Q: What does DD-RSH-CAM give for germanium on the magnesium site (Ge_{Mg}) in magnesium aluminum oxide spinel?
A: The distance from the Ge atom to its nearest neighbour, O (charge +2) is 1.76 Å, the displacement of the Ge atom from the lattice site (charge +2) is 0.00 Å, the distance from the Ge atom to its nearest neighbour, O (charge 0) is 2.06 Å and the displacement of the Ge atom from the lattice site (charge 0) is 0.01 Å.

Task: estimate the HSE06 result for germanium incorporated on the cerium sublattice in cubic CeO2 (remark: this charge state isn't settled).
Answer: distance from the Ge atom to its nearest neighbour, O (charge 0) 1.81 Å, displacement of the Ge atom from the lattice site (charge 0) 0.00 Å, distance from the Ge atom to its nearest neighbour, O (charge -2) 2.14 Å and displacement of the Ge atom from the lattice site (charge -2) 0.42 Å

Q: What does DD-RSH-CAM give for Ge on Y's site in YAG (Y3Al5O12) (Ia-3d)?
A: The distance from the Ge atom to its nearest neighbour, O (charge +1) is 1.92 Å, the displacement of the Ge atom from the lattice site (charge +1) is 0.64 Å, the distance from the Ge atom to its nearest neighbour, O (charge -1) is 2.32 Å and the displacement of the Ge atom from the lattice site (charge -1) is 0.02 Å.

Task: estimate the HSE06 result for germanium on the zirconium site (Ge_{Zr}) in lead zirconate titanate 50/50 (R3m, no. 160) (remark: this charge state isn't settled).
Answer: distance from the Ge atom to its nearest neighbour, O (charge +4) 1.82 Å, displacement of the Ge atom from the lattice site (charge +4) 0.18 Å, distance from the Ge atom to its nearest neighbour, O (charge +2) 1.73 Å, displacement of the Ge atom from the lattice site (charge +2) 0.58 Å, distance from the Ge atom to its nearest neighbour, O (charge 0) 1.84 Å and displacement of the Ge atom from the lattice site (charge 0) 0.19 Å

Task: estimate the r2SCAN result for germanium on the niobium site (Ge_{Nb}) in ferroelectric LN (remark: this charge state isn't settled).
Answer: distance from the Ge atom to its nearest neighbour, O (charge -3) 1.99 Å and displacement of the Ge atom from the lattice site (charge -3) 0.01 Å

Task: estimate the r2SCAN result for Ge on Pb's site in tetragonal PbTiO3 (P4mm).
Answer: distance from the Ge atom to its nearest neighbour, O (charge +2) 1.80 Å, displacement of the Ge atom from the lattice site (charge +2) 1.32 Å, distance from the Ge atom to its nearest neighbour, O (charge +1) 1.91 Å, displacement of the Ge atom from the lattice site (charge +1) 0.80 Å, distance from the Ge atom to its nearest neighbour, O (charge 0) 2.10 Å and displacement of the Ge atom from the lattice site (charge 0) 0.50 Å

Task: estimate the DD-RSH-CAM result for germanium on the scandium site (Ge_{Sc}) in bixbyite scandium(III) oxide (on the 8a site with 6 O neighbours at a mean 2.12 Å).
Answer: distance from the Ge atom to its nearest neighbour, O (charge +1) 1.93 Å, displacement of the Ge atom from the lattice site (charge +1) 0.00 Å, distance from the Ge atom to its nearest neighbour, O (charge -1) 2.26 Å and displacement of the Ge atom from the lattice site (charge -1) 0.01 Å

Task: estimate the r2SCAN result for germanium on the tantalum site (Ge_{Ta}) in B-tantalum(V) oxide.
Answer: distance from the Ge atom to its nearest neighbour, O (charge +1) 1.79 Å, displacement of the Ge atom from the lattice site (charge +1) 0.20 Å, distance from the Ge atom to its nearest neighbour, O (charge 0) 1.85 Å, displacement of the Ge atom from the lattice site (charge 0) 0.16 Å, distance from the Ge atom to its nearest neighbour, O (charge -1) 1.83 Å and displacement of the Ge atom from the lattice site (charge -1) 0.12 Å

Task: estimate the HSE06 result for Ge on Ti's site in cubic SrTiO3 (Pm-3m) (remark: this charge state isn't settled).
Answer: distance from the Ge atom to its nearest neighbour, O (charge +2) 1.78 Å, displacement of the Ge atom from the lattice site (charge +2) 0.26 Å, distance from the Ge atom to its nearest neighbour, O (charge 0) 1.92 Å and displacement of the Ge atom from the lattice site (charge 0) 0.00 Å

Task: estimate the r2SCAN result for germanium on the beryllium site (Ge_{Be}) in wurtzite beryllia.
Answer: distance from the Ge atom to its nearest neighbour, O (charge -1) 2.02 Å, displacement of the Ge atom from the lattice site (charge -1) 0.28 Å, distance from the Ge atom to its nearest neighbour, O (charge -2) 2.04 Å, displacement of the Ge atom from the lattice site (charge -2) 0.32 Å, distance from the Ge atom to its nearest neighbour, O (charge -3) 2.04 Å and displacement of the Ge atom from the lattice site (charge -3) 0.44 Å

Task: estimate the DD-RSH-CAM result for Ge on Dy's site in Dy2O3 (Ia-3) (on the 8a site with 6 O neighbours at a mean 2.28 Å).
Answer: distance from the Ge atom to its nearest neighbour, O (charge +1) 1.95 Å, displacement of the Ge atom from the lattice site (charge +1) 0.00 Å, distance from the Ge atom to its nearest neighbour, O (charge -1) 1.93 Å and displacement of the Ge atom from the lattice site (charge -1) 0.37 Å

Task: estimate the DD-RSH-CAM result for germanium on the zinc site (Ge_{Zn}) in wurtzite zinc(II) oxide.
Answer: distance from the Ge atom to its nearest neighbour, O (charge +2) 1.76 Å and displacement of the Ge atom from the lattice site (charge +2) 0.01 Å

Task: estimate the r2SCAN result for germanium on the silicon site (Ge_{Si}) in sinoite (disilicon dinitride oxide) (remark: this charge state isn't settled).
Answer: distance from the Ge atom to its nearest neighbour, O (charge +1) 1.78 Å and displacement of the Ge atom from the lattice site (charge +1) 0.04 Å

Task: estimate the HSE06 result for germanium on the silicon site (Ge_{Si}) in quartz (silicon dioxide) (P3_221, no. 154) (remark: this charge state isn't settled).
Answer: distance from the Ge atom to its nearest neighbour, O (charge 0) 1.72 Å, displacement of the Ge atom from the lattice site (charge 0) 0.04 Å, distance from the Ge atom to its nearest neighbour, O (charge -2) 1.81 Å and displacement of the Ge atom from the lattice site (charge -2) 0.48 Å

Task: estimate the DD-RSH-CAM result for Ge on La's site in hexagonal La2O3 (P-3m1).
Answer: distance from the Ge atom to its nearest neighbour, O (charge +1) 1.75 Å, displacement of the Ge atom from the lattice site (charge +1) 0.79 Å, distance from the Ge atom to its nearest neighbour, O (charge -1) 1.93 Å and displacement of the Ge atom from the lattice site (charge -1) 0.06 Å

Task: estimate the DD-RSH-CAM result for germanium on the niobium site (Ge_{Nb}) in B-niobia.
Answer: distance from the Ge atom to its nearest neighbour, O (charge +1) 1.76 Å, displacement of the Ge atom from the lattice site (charge +1) 0.24 Å, distance from the Ge atom to its nearest neighbour, O (charge 0) 1.86 Å, displacement of the Ge atom from the lattice site (charge 0) 0.25 Å, distance from the Ge atom to its nearest neighbour, O (charge -1) 1.81 Å and displacement of the Ge atom from the lattice site (charge -1) 0.15 Å